Computed values

According to LDA, Au1 In1 (space group Pm) has a density of states within about 0.4 eV of the Fermi level of 0.319 states/eV per atom.
According to PBE, neutral V_O in ordered Cd₀.₅Zn₀.₅O (space group P-4m2) (under -2.4% of biaxial strain in the (001) plane (on the ordered crystal's own axes), 32-atom cell, from the pure elements) (remark: doubtful: it includes the strain energy of another functional's geometry) has a formation energy of 2.58 eV.
According to LDA, Sb_Si (site 2 of 4) in C5 Si4 Ti1 (space group R3m) (1 in 16) (remark: doubtful: it includes the strain energy of another functional's geometry) has a substitution energy of 3.47 eV.
According to PBE, Ge1 Mg1 O6 Ti2 (space group R3) has a hole mass (harmonic mean over directions) of 6.379 m_e, a shear modulus (Hill average) of 38.66 GPa, a Young's modulus (Hill average) of 106.4 GPa, an elastic constant C13 of 91.30 GPa, an elastic constant C33 of 191.2 GPa and an elastic constant C44 of 35.96 GPa.
According to PBEsol, a (100)-oriented surface of ordered Ta₀.₅Nb₀.₅N (space group Imm2) (7.3 Å film) has a surface energy of 3.34 J/m².
At the PBE0@PBE level, ordered In₀.₅Ga₀.₅P (space group Pmn2₁) shows a theoretical band gap of 2.51 eV. Experiment gives In0.5Ga0.5P (phase not stated) a band gap of 1.8 eV.
According to RPBE, Ag1 K3 (space group Pm-3m) (remark: doubtful: the cell and its end members may not have kept one structure) has an energy of mixing from K and Ag in the Fm-3m structure of 71.87 meV/atom.
According to LDA+U, Hf1 Ni1 O3 (space group R-3) has a hole mass (harmonic mean over directions) of 1.440 m_e and a largest spin moment on one atom of 1.731 μB.
According to PBE, Cu_Ni in fcc Ni (1 in 27) has a density of states within about 0.4 eV of the Fermi level of 1.520 states/eV per atom, a spin polarisation near the Fermi level of -67.91 %, a net spin moment of the cell of 16.39 μB and a largest spin moment on one atom of 0.661 μB.
At the r2SCAN+rVV10 level, Nb1 S8 Ta1 W2 (space group Pmm2) (remark: doubtful) shows a density of states within about 0.4 eV of the Fermi level of 0.318 states/eV per atom.
At the PBE level, Pb_Al in CaF2-type PtAl₂ (1 in 16) shows a density of states within about 0.4 eV of the Fermi level of 0.388 states/eV per atom.
According to PET-OMAD-S (machine-learned potential), Ga1 In1 S3 (space group Cm) has a volume of 21.0 Å³ per atom.
According to PBE+D3(BJ), a (100)-oriented surface of Ag2 Na1 S4 Sb1 (space group I-42m) (15.2 Å film) has a theoretical smallest direct gap of 1.035 eV.
At the r2SCAN+D3(BJ) level, Ta_Zr in Cl4 N4 Sn1 Ti1 Zr2 (space group Fmm2) (1 in 6) shows a theoretical widest gap near the Fermi level of 1.211 eV and a theoretical gap between filled and empty levels of 0.000 eV.
At the revPBE level, Ba1 Hf2 O6 Sr1 (space group P4/mmm) (remark: doubtful: it includes the strain energy of another functional's geometry) shows a formation energy of -3.38 eV per atom.
According to LDA, a (100)-oriented surface of Ag4 Br5 Na1 (space group C2/m) (12.0 Å film) has an ionization potential of 6.22 eV.
At the revPBE level, a (110)-cut slab of ordered Ta₀.₅Nb₀.₅C (about 11 Å thick ({100} on the underlying cubic axes)) shows a density of states within about 0.2 eV of the Fermi level of 0.349 states/eV per atom.
According to PBE+D3(BJ), a sheet of CaCdI4 (space group P2/m) (4 layers) has a theoretical band gap of 2.36 eV.
According to LDA, a (11-20)-oriented surface of Cs2 O1 (space group R-3m) (8.5 Å film) (remark: doubtful: it includes the strain energy of another functional's geometry) has a surface energy of 0.20 J/m².
At the PBEsol level, neutral V_O (site 1 of 4) in Ca1 O6 Pb1 Ti2 (space group Pmm2) (30-atom cell) shows a largest shift of a host atom of 0.171 Å.
According to HSE06@PBE, neutral Ge_Si (site 6 of 6) in Ge4 Si3 (space group Cm) (42-atom cell) has a theoretical widest gap near the Fermi level of 1.063 eV and a theoretical gap between filled and empty levels of 1.063 eV.
According to PBE, Si_Ga in ordered Ga₀.₅Al₀.₅Sb (space group R3m) (1 in 7) (remark: doubtful) has a substitution energy of 1.30 eV.
According to PBEsol, Hf3Si3N8 (space group R3) has a theoretical widest gap near the Fermi level of 2.731 eV and a theoretical gap between filled and empty levels of 2.731 eV.
At the PBE level, B substituting for Si in SnSiGe2 (space group R3m) (25% B) shows a lattice constant a of 4.061 Å, a lattice constant c of 20.48 Å, a mean distance from the doped site to its 4 nearest neighbours of 2.220 Å and a change in volume per atom of -5.550 %.